Computed values

At the PBE level, a (11-20)-oriented surface of HgZnSSe (space group R3m) (6.2 Å thick) shows an average distance from each atom to its closest neighbor of 2.390 angstrom, a distance between the top and bottom atomic planes of the slab of 4.510 angstrom and a minimum interatomic distance of 2.279 angstrom.
According to PBEsol, a (110) slab of PdAu (t_film ≈ 10 Å, surface ∥ parent {100}_cubic, outermost Au → Cu) has an average distance from each atom to its closest neighbor of 2.669 angstrom, a distance between the outermost atomic planes of 7.752 angstrom and a distance from a substituent to the closest unsubstituted atom of the slab of 2.601 angstrom.
According to PBEsol, a (11-20)-oriented surface of PtCuAl4 (space group R-3m) (6.2 Å thick) has an average distance from each atom to its closest neighbor of 2.471 angstrom, a distance between the top and bottom atomic planes of the slab of 4.082 angstrom and a minimum interatomic distance of 2.446 angstrom.
According to PBE, a (100)-oriented surface of Ni2InBi (space group Pmn21) (6.1 Å thick) has an average distance from each atom to its closest neighbor of 2.581 angstrom, a distance between the top and bottom atomic planes of the slab of 4.616 angstrom and a minimum interatomic distance of 2.484 angstrom.
According to PBEsol, a (001)-oriented surface of HfPdSi (space group Pnma) (11.3 Å thick) has an average distance from each atom to its closest neighbor of 2.553 angstrom, a distance between the top and bottom atomic planes of the slab of 9.903 angstrom and a minimum interatomic distance of 2.438 angstrom.
According to PBE, a (110) slab of YScInN3 (~10 Å thick, outermost Y replaced by La) has an average distance from each atom to its closest neighbor of 2.242 angstrom, a distance between the outermost atomic planes of 7.855 angstrom and a distance from a substituent to the closest unsubstituted atom of the slab of 2.406 angstrom.
At the PBE level, the (100) surface of YZnAsO (space group P4/nmm) (5.9 Å film) shows an average distance from each atom to its closest neighbor of 2.308 angstrom, a distance between the top and bottom atomic planes of the slab of 4.481 angstrom and a minimum interatomic distance of 2.121 angstrom.
At the rev-vdW-DF2 level, a two-dimensional (2D) nanosheet of PbTiCl6 (space group R3) (1 monolayer) shows an average distance from each atom to its closest neighbor of 2.419 angstrom, a distance between the outermost atomic planes of 2.763 angstrom and a lattice parameter a of 6.800 angstrom.